DFT results

| formula | symmetry | case | functional | remark | surface energy [J/m²] |
|---|---|---|---|---|---|
| RuZrH3 | #63 | (010) slab | r2SCAN+rVV10 | - | 1.08 |
| Ag17Cu23 | #1 | (01-1) slab | RPBE | - | 0.81 |
| Li2Ga3SbO8 | R-3m | (01-12) surface | DFT-r2SCAN | - | 1.17 |
| Sn2GaLa5 | #140 | (101) slab | DFT-r2SCAN | perhaps lowered by a distortion | 0.77 |
| Ru7Th4Sb6 | #229 | (211) slab | r2SCAN+rVV10 | - | 1.60 |
| L10 CdPd | - | (100) slab | DFT-r2SCAN | - | 1.30 |
| Hg2Mg3Se5 | #5 | (30-1) slab | r2SCAN+rVV10 | - | 0.49 |
| BiSc2Te | #57 | (211) slab | DFT-PBEsol | - | 0.88 |